Calculated properties

gaseous FeCp2⁺, doublet, cation of: bis(cyclopentadienyl)iron by ωB97X-D3(BJ) → smallest iron–carbon internuclear separation (central atom to ligand) 2.058 Å, maximum centre-to-ligand Fe–C distance 2.116 Å, angle at Fe between the Cp ring centers 180 deg
gaseous Fe(CO)4 by PBE0-D3(BJ) (remark: a ground state's spin is unsure) → shortest center-to-ligand Fe-C distance 1.818 Å, largest Fe-C separation between central Fe and a ligand C 1.844 Å, intrinsic atomic orbital partial charge on the central iron 0.59 e, atoms-in-molecules (AIM) charge of the central Fe atom 0.76 e
gaseous FeCp(CO)2⁺, triplet, cation of: dicarbonyl(cyclopentadienyl)iron by ωB97X-D3(BJ) → smallest iron–carbon internuclear separation (central atom to ligand) 1.915 Å, maximum centre-to-ligand Fe–C distance 2.192 Å, C-Fe-C bond angle 104 deg, C–Fe–Cp bond angle 128 deg
gaseous FeCp(CO)2⁻, singlet, anion of: dicarbonyl(cyclopentadienyl)iron by ωB97X-D3(BJ) → smallest iron–carbon internuclear separation (central atom to ligand) 1.722 Å, maximum centre-to-ligand Fe–C distance 2.109 Å, C-Fe-C bond angle 90 deg, C–Fe–Cp bond angle 135 deg
gaseous Fe(CO)3(NH3)⁻, doublet, anion of: amminetricarbonyliron by ωB97X-D3(BJ) → smallest iron–carbon internuclear separation (central atom to ligand) 1.759 Å, maximum centre-to-ligand Fe–C distance 1.769 Å, internuclear separation R(Fe–N) 2.139 Å, minimum bond angle θ(C–Fe–C) 98 deg, widest C–Fe–C angle 118 deg, smallest ∠(C–Fe–N) 111 deg
gaseous FeCpH(CO)⁻, doublet, anion of: carbonyl(cyclopentadienyl)hydridoiron by ωB97X-D3(BJ) → smallest iron–carbon internuclear separation (central atom to ligand) 1.709 Å, maximum centre-to-ligand Fe–C distance 2.216 Å, distance from central Fe to ligand H 1.569 Å, C–Fe–Cp bond angle 138 deg, θ(C–Fe–H) 88 deg, angle subtended at Fe by the cyclopentadienyl ring centre and the H atom 132 deg
gaseous Fe(CO)4(CNMe)⁺, doublet, cation of: tetracarbonyl(methyl isocyanide)iron by ωB97X-D3(BJ) → smallest iron–carbon internuclear separation (central atom to ligand) 1.872 Å, maximum centre-to-ligand Fe–C distance 1.942 Å, minimum bond angle θ(C–Fe–C) 88 deg, widest C–Fe–C angle 167 deg
gaseous FeCpH, name: (cyclopentadienyl)hydridoiron by ωB97X-D3(BJ) → smallest iron–carbon internuclear separation (central atom to ligand) 2.231 Å, maximum centre-to-ligand Fe–C distance 2.309 Å, distance from central Fe to ligand H 1.624 Å, angle subtended at Fe by the cyclopentadienyl ring centre and the H atom 178 deg
gaseous Fe(iPrCp)2 by PBE0-D3(BJ) → shortest center-to-ligand Fe-C distance 2.032 Å, largest Fe-C separation between central Fe and a ligand C 2.044 Å, intrinsic atomic orbital partial charge on the central iron 0.78 e, atoms-in-molecules (AIM) charge of the central Fe atom 0.78 e
gaseous Fe(CO)4(N2) by PBE0-D3(BJ) → shortest center-to-ligand Fe-C distance 1.770 Å, largest Fe-C separation between central Fe and a ligand C 1.797 Å, distance from the central Fe to the ligand N atom 1.877 Å, intrinsic atomic orbital partial charge on the central iron 0.53 e, atoms-in-molecules (AIM) charge of the central Fe atom 0.78 e
gaseous FeCpCl(CO)⁺, quartet, cation of: carbonylchloro(cyclopentadienyl)iron by ωB97X-D3(BJ) → smallest iron–carbon internuclear separation (central atom to ligand) 2.002 Å, maximum centre-to-ligand Fe–C distance 2.224 Å, internuclear separation R(Fe–Cl) 2.082 Å, θ(C–Fe–Cl) 101 deg, C–Fe–Cp bond angle 121 deg, Cl–Fe–Cp bond angle 138 deg
gaseous Fe(CO)3 by PBE0-D3(BJ) → shortest center-to-ligand Fe-C distance 1.802 Å, largest Fe-C separation between central Fe and a ligand C 1.838 Å, intrinsic atomic orbital partial charge on the central iron 0.52 e, atoms-in-molecules (AIM) charge of the central Fe atom 0.73 e